DFT results

## clean TiN(100) surface, H2 adsorbed on a full inhibitor layer of CF3COOH (bound by CF3COOH → C2O2F3* + ½ H2; 5.6 per nm²), supercell area of 1.78 nm²
rev-vdW-DF2//r2SCAN+rVV10 results
remark: r2SCAN+rVV10 missed its lab check on layers' densities and losses
ΔE_ads for the molecularly adsorbed state (negative = stable): -0.04 eV